Formula & Symmetry & Functional & Result & lab value \\
\hline
Zn3WN4 & Pmn21 & r²SCAN+rVV10 & ρ$_{calc}$ 7.50 g/cm3; decomposition energy ΔE$_d$ (compound minus competing phases) -172 meV per atom; E$_{coh}$ per atom 4.53 eV atom⁻¹ & - \\
Fe$_2$VSe$_4$ & C2/m & r2SCAN meta-GGA & ρ$_{calc}$ 5.53 g/cm3; decomposition energy ΔE$_d$ (compound minus competing phases) 80 meV per atom; E$_{coh}$ per atom 4.00 eV atom⁻¹; D(E$_F$) 0.29 per eV per atom & - \\
Ho$_2$Nb$_3$Si$_4$ & Pnma & r2SCAN meta-GGA & ρ$_{calc}$ 7.44 g/cm3; decomposition energy ΔE$_d$ (compound minus competing phases) -81 meV per atom; D(E$_F$) 0.32 per eV per atom & - \\
LiCN & Pnma & r²SCAN+rVV10 & ρ$_{calc}$ 1.18 g/cm3; decomposition energy ΔE$_d$ (compound minus competing phases) 324 meV per atom; E$_{coh}$ per atom 5.03 eV atom⁻¹ & density = 1.025 g/cm³ (orthorhombic) \\